1. orthorhombic germanium disulfide: r²SCAN+rVV10 shifted to the HSE06 gap long-wavelength refractive index 2.26, high-frequency dielectric constant 5.10, RI at 589 nm 2.36, zero-frequency electronic birefringence Δn(0) 0.052, birefringence at 589 nm 0.064, Vd 17 [expt.: refractive index = 2.3 (orthorhombic, single crystal, greatest principal value, yellow light)]